Calculated properties

crystal; symmetry; method; remark; result
Ag₂IrO₆As; #12; r²SCAN; -; "maximum on-site magnetic moment 0.56 μB; μ_0M_s 0.00 T; E(lowest non-FM order) − E(FM) -32 meV per magnetic atom"
Mn₃Ba₂As₄; #38; r²SCAN; -; "maximum on-site magnetic moment 3.96 μB; μ_0M_s 0.00 T; E(lowest non-FM order) − E(FM) -436 meV per magnetic atom"
Ruddlesden-Popper Sr3Cr2O7; I4/mmm; r2SCAN+U; -; "maximum on-site magnetic moment 1.65 μB; μ_0M_s 0.00 T; E(lowest non-FM order) − E(FM) -61 meV per magnetic atom"
VOsF₈; #13; r2SCAN+U; the magnetic order is undecided; "maximum on-site magnetic moment 1.17 μB; μ_0M_s 0.00 T; Fermi-level spin polarization magnitude 0.0 %; E(lowest non-FM order) − E(FM) -116 meV per magnetic atom"